Simulation summary

Within r²SCAN+rVV10, C24H12Br2F8N6O2 (P-1) is found to have a 2p-projected electron count per N site in the occupied bands of 3.3, an occupied N 2p band center relative to the valence band maximum of -4.09 eV, a 4p-projected electron count per Br site in the occupied bands of 4.9, an occupied Br 4p band center relative to the valence band maximum of -2.66 eV, a 2p-projected electron count per F site in the occupied bands of 5.2 and an occupied F 2p band center relative to the valence band maximum of -6.42 eV. manganese carbodiimide (MnCN2) (R-3m, No. 166) was studied in r²SCAN, where its ⟨V_Bader⟩(Mn) equals 10.0 Å³, its ⟨V_Bader⟩(C) equals 6.4 Å³ and its ⟨V_Bader⟩(N) equals 14.6 Å³.